DFT results

formula	case	functional	remark	intrinsic-atomic-orbital (IAO) charge of Si (ground state) [e]
bilayer of a-Al$_2$O$_3$ on top of a-SiO$_2$	Si atom (bonded to 3 O at 1.55 to 1.58 Å; 2.5 Å from the defect's centre; 5.9 Å into the amorphous SiO2 from the other interface) at an O vacancy (charge +2; 5.9 Å into the amorphous SiO2 from the interface) in a stack	DFT-HSE06	one small model of the interface	1.91
amorphous SiO$_2$ with an orthorhombic Hf$_{0.5}$Zr$_{0.5}$O$_2$(100) overlayer	Si atom (bonded to 4 O at 1.57 to 1.65 Å; 3.5 Å from the defect's centre; 0.9 Å into the amorphous SiO2 from the interface) at an O vacancy with 2 Al in place of Hf and Zr beside it (charge 0; 1.1 Å into the orthorhombic Hf0.5Zr0.5O2 from the interface) in a stack	DFT-HSE06	one small model of the interface; the alloy is an ordered stand-in	1.78
SiO$_2$/4H-SiC(11$\bar{2}$0) stack	Si atom (bonded to 3 C at 1.90 to 1.96 Å and 1 Si at 2.52 Å; 2.2 Å from the defect's centre; 0.6 Å into the 4H-SiC from the interface) at an O vacancy with added H (charge -1; 0.8 Å into the amorphous SiO2 from the interface) in a stack	DFT-HSE06	one small model of the interface; its carriers may lie in a trap of the stack's own; the passivant doesn't stay bonded at the defect	0.71
nitrided SiO$_2$ on Si$_{0.75}$Ge$_{0.25}$(110) strained to silicon	Si atom (bonded to 1 O at 1.64 Å and 3 Si at 2.35 to 2.37 Å; bonded to the added O; 1.1 Å into the Si0.75Ge0.25 from the interface) at an N dangling bond (backed by two Si) with O in place of the N (charge 0; 0.1 Å into the amorphous SiO2 from the interface) in a stack	DFT-HSE06	one small model of the interface	0.50
SiO$_2$ on (001)-oriented Si$_{0.5}$Ge$_{0.5}$ strained to match the silicon lattice	Si atom (bonded to 1 O at 1.68 Å, 1 Ge at 2.41 Å and 2 Si at 2.41 to 2.58 Å; 1.4 Å from the defect's centre; 0.4 Å into the Si0.5Ge0.5 from the interface) at an O vacancy (charge 0; 0.7 Å into the amorphous SiO2 from the interface) in a stack	DFT-HSE06	one small model of the interface; the alloy is an ordered stand-in	0.54
SiO2 on Si(001) (model 2)	Si atom (bonded to 3 O at 1.61 to 1.65 Å and 1 Si at 2.49 Å; 1.2 Å from the defect's centre; 5.6 Å into the amorphous SiO2 from the other interface) at an O vacancy (charge 0; 5.2 Å into the amorphous SiO2 from the interface) in a stack	DFT-HSE06	one small model of the interface	1.40
Hf$_{0.5}$Zr$_{0.5}$O$_2$/SiO$_2$ on a (001)-oriented silicon substrate	Si atom (bonded to 3 Si at 2.39 to 2.44 Å; 0.0 Å from the defect's centre; 0.2 Å into the Si from the Si/SiO2 interface at the channel's upper face) at a Si dangling bond (backed by three Si) (charge -1; 0.2 Å into the Si from the Si/SiO2 interface at the channel's upper face) in a stack	DFT-HSE06	one small model of the interface	-0.32
SiO2 on the polar faces of GaN	Si atom (bonded to 3 O at 1.60 to 1.66 Å and 1 N at 1.78 Å; 2.4 Å from the defect's centre; 1.1 Å into the amorphous SiO2 from the interface at the N face (000-1) of GaN) at an O vacancy (charge +2; 1.3 Å into the amorphous SiO2 from the interface at the N face (000-1) of GaN) in a stack	DFT-HSE06	one small model of the interface; includes a wider rearrangement of the stack	1.73